* RbNaBr2 in R-3m: PET-OMat-S (machine-learned potential) lowest zone-center optical phonon frequency (negative if imaginary) 61.86 cm⁻¹
* AgPdAu6 in I4/mmm: PBEsol lowest zone-center optical phonon frequency (negative if imaginary) 62.58 cm⁻¹
* Pt2SeS in Fmmm: r²SCAN lowest zone-center optical phonon frequency (negative if imaginary) 76.93 cm⁻¹
* CdHgZn3Se5 in Imm2: PBEsol lowest zone-center optical phonon frequency (negative if imaginary) 26.06 cm⁻¹, mean κ_lat (T = 300 K) 2.437 W m⁻¹ K⁻¹, Tr(κ_L)/3 at 300 K with zero isotopic mass variance 2.474 W m⁻¹ K⁻¹
* hexagonal Pd2Ge, under +3.6% shear between [0001] and [11-20]: PBEsol lowest zone-center optical phonon frequency (negative if imaginary) 60.96 cm⁻¹
* MgMnCo2 in P4/mmm: PET-OMat-S (machine-learned potential) lowest zone-center optical phonon frequency (negative if imaginary) 191.0 cm⁻¹
* L12 Pt3Ni, under +4.5% shear between [110] and [001]: PBEsol lowest zone-center optical phonon frequency (negative if imaginary) 115.6 cm⁻¹
* VB2F8 in C2/m: rVV10 lowest zone-center optical phonon frequency (negative if imaginary) 77.21 cm⁻¹